ScAl7N8 (space group Cm, No. 8), Re at the Sc position, ordered phase of the alloy by DFT-HSE06 => nearest-neighbor Re-N distance (charge state +1) 1.89 angstrom, Re dopant offset from the lattice site at q = +1 0.23 angstrom, nearest-neighbor Re-N distance (charge state 0) 1.97 angstrom, Re dopant offset from the lattice site at q = 0 0.37 angstrom, nearest-neighbor Re-N distance (charge state -1) 2.07 angstrom, Re dopant offset from the lattice site at q = -1 0.22 angstrom
gas-phase dissociative ionization e⁻ + S(OH)(OEt) → S(OEt) + OH⁺ + 2 e⁻ by CCSD(T)//ωB97X-D3(BJ) (remark: not checked against measurements) => thermodynamic threshold energy at 0 K 16.03 eV